Calculated properties

| formula | symmetry | functional | shortest interatomic distance [angstrom] |
|---|---|---|---|
| Hf₂N₂O | C2/m | r²SCAN | 2.044 |
| InBi₂O₄F | C2/m | HSE | 2.202 |
| SnCdK₂S₄ | C2 | HSE | 2.397 |
| ZnPt₃Ti₂ | C2/m | r²SCAN | 2.713 |
| Al₆Cu₂AgNi | Cm | r²SCAN | 2.403 |
| CsClF₂ | C2/m | r²SCAN | 1.868 |
| Ga₂In₃Mg₄ | C2/m | r²SCAN | 2.739 |
| SmNbO4 | C2/c | GGA-PBEsol | 1.856 |
| Na2TiNi2S4 | C2/m | GGA-PBEsol | 2.183 |
| BiInS₂ | P2₁/m | r²SCAN | 2.611 |
| Nb₅C₂ | C2/c | r²SCAN | 2.168 |
| ZnPtSr₂ | P2₁/m | r²SCAN | 2.569 |